First-principles data

Crystal	System	Method	Remark	Thermodynamic transition level ε(0/-2) relative to the valence band maximum of amorphous HfO2 [eV]
an O vacancy near the interface of amorphous HfO2 on amorphous SiO2	0.8 Å into the amorphous SiO2 from interface 1	DFT (r2SCAN)	one site in one model; one charge is only metastable; a nearby site is lower; a lower state of another sort isn't counted; includes a wider rearrangement of the stack; an unsure charge correction; the same calculation in HSE06 missed its lab check	4.72